r2SCAN gives an O atom (bonded to 2 In and 1 Ga; 3.69 Å from the defect) at interstitial H (charge +1; as a hydroxyl; nearest metals Ga at 2.5 Å, Zn at 2.5 Å, Zn at 2.7 Å, Ga at 2.7 Å and Ga at 2.8 Å) in InGaZnO4 in the amorphous phase (remark: not checked against measurements; a learned potential made the glass; includes a lasting rearrangement of the glass; without the cell's charged background, about 0.2 eV higher per unit of positive charge; with the core hole its sign may differ) a ΔEB(O 1s, initial state) with respect to the pristine-film O average of 0.01 eV and a ΔEB(O 1s, initial state) with respect to the same site in the defect-free cell of 0.48 eV.